Q: What does r²SCAN+rVV10 give for a surface O atom (bonded to Si, and to Al of the adsorbate; 0.3 Å below the adsorbate-free surface's top heavy atom) beside the adsorbed product of the step O-AlMe2* + NH3 → O-AlMe(NH2)* + CH4 (earlier: AlMe3 monomer binds at O-H and loses Me as CH4) on α-cristobalite SiO2(101) with 4.9 single silanols per nm² (coverage 0.61 per nm²) (remark: the product may have lower forms)?
A: The interatomic distance between bonded O and Si atoms is 1.59 angstrom and the distance from surface O to the bonded Al atom of the adsorbate is 1.73 angstrom.